Simulation summary

According to LAK on r2SCAN geometries, an O atom (bonded to 1 In and 2 Ga; 3.24 Å from the defect) at interstitial H (charge +1; as a hydroxyl; nearest metals Zn at 2.4 Å, In at 2.6 Å, Ga at 2.6 Å, In at 2.8 Å and In at 2.9 Å) in amorphous InGaZnO4 quenched at 270 K/ps (remark: such values missed their lab check; a learned potential made the glass) has a C_Q (e²qQ/h) of ¹⁷O of 3.50 MHz.